Computed values

1. cubic Y3CBi in Pm-3m, #221: DFT (r2SCAN) shear modulus 55 GPa, Young's modulus 134 GPa
2. orthorhombic BaPtIn2 in Cmcm, #63: DFT (r2SCAN) shear modulus 25 GPa, Young's modulus 64 GPa
3. PtSn15Te16 in Im-3m: r²SCAN+rVV10 shear modulus 24 GPa, Young's modulus 61 GPa
4. tetragonal Ti5Si2Sb in I4/mcm, #140: DFT (r2SCAN) shear modulus 88 GPa, Young's modulus 218 GPa
5. hexagonal Mn5Si3 in P6_3/mcm, #193: DFT (r2SCAN) shear modulus 89 GPa, Young's modulus 222 GPa
6. LaRh6Ge4 in P-6m2: DFT (r2SCAN) shear modulus 82 GPa, Young's modulus 216 GPa
7. Ti6Nb17MoO36 in P1: DFT (r2SCAN) shear modulus 80 GPa, Young's modulus 206 GPa
8. tetragonal Zr2TaSi2 in P4/mbm, #127: DFT (r2SCAN) shear modulus 116 GPa, Young's modulus 282 GPa